Computed values

HSE12 predicts that the Sr2Cu2CoO2S2 (100) surface in I4/mmm (d_slab = 3.8 Å) has a net magnetic moment μ of 0.31 μB per atom.